Computed values

Compound & Symmetry & Case & Theory & Result \\
\hline
tetragonal Sr$_2$ZrRuO$_6$ & I4/m & +1.5% uniaxial strain along [100], other dimensions held & MACE-MPA-0 (machine-learned potential) & total energy per atom referenced to zero strain 2.076 meV per atom; uniaxial stress (+ tensile, − compressive) 3.266 GPa \\
tetragonal CaLaGaO$_4$ & I4mm & - & DFT (PBEsol) & calculated min. direct gap 3.584 eV \\